Simulation summary

Crystal  Space group  System  Functional  Remark  E_f [eV]
BaMg4Pd  Pmma  neutral Pd vacancy, 24-atom cell, from the pure elements  PET-MAD-S 1.6 (machine-learned potential)  -  2.11
Mg3Zn8Ga  Cm  neutral vacancy on the zinc sublattice (site 2 of 6), 36-atom host supercell, chemical potentials taken from the elemental phases  LDA  doubtful: it includes the strain energy of another functional's geometry  1.01